First-principles data

When 4H-SiC (space group P6₃mc) in which Al replaces 2.08% of the C atoms (1.0×10²¹ cm⁻³) (r2SCAN cell dimensions of the dopant-free crystal, periodic neutral dopants, h site 4-fold coordinated by Si, local point group 3m, spin-orbit effects excluded) is calculated with TASK on r²SCAN geometries (remark: not checked against measurements; another form is close in energy, and other methods may prefer it; the valence band edge is ill-defined), the computed mean energy of the lowest minority-spin impurity band in the gap (above the valence band edge) is 0.97 eV, the computed bottom of the lowest minority-spin impurity band in the gap (above the valence band edge) is 0.94 eV, the computed top of the lowest minority-spin impurity band in the gap (above the valence band edge) is 0.98 eV, the occupation of the lowest in-gap minority-spin impurity band is 100 %, the share on Al of the lowest minority-spin impurity band in the gap is 19 % and the projected weight on the aluminum dopant's neighbours of the lowest minority-spin impurity band in the band gap is 31 %. When 4H-SiC (P63mc) with Bi on 6.25% of the C sites (3.0×10²¹ cm⁻³) (periodic array of neutral dopants, site beside 4 Si (hexagonal), at the undoped r2SCAN lattice, site symmetry 3m, no spin-orbit coupling) is calculated with DFT-r2SCAN (remark: not checked against measurements; another form is close in energy, and other methods may prefer it; the valence band edge is ill-defined), the computed mean energy of the lowest minority-spin impurity band in the gap (above the valence band edge) is 0.37 eV, the computed bottom of the lowest minority-spin impurity band in the gap (above the valence band edge) is -0.03 eV, the computed top of the lowest minority-spin impurity band in the gap (above the valence band edge) is 0.87 eV, the occupation of the lowest in-gap minority-spin impurity band is 100 %, the share on Bi of the lowest minority-spin impurity band in the gap is 30 % and the projected weight on the bismuth dopant's neighbours of the lowest minority-spin impurity band in the band gap is 18 %.